{"formula": "Ni20B6Sn3", "sg": "Fm-3m", "case": "Fe substituting for Ni (3-fold site), 1 in 20", "xc": "r²SCAN", "lattice parameter a [Å]": 10.60, "average nearest-neighbor distance at the 3-coordinate dopant site [Å]": 2.097, "relative change in volume per atom [%]": 0.543}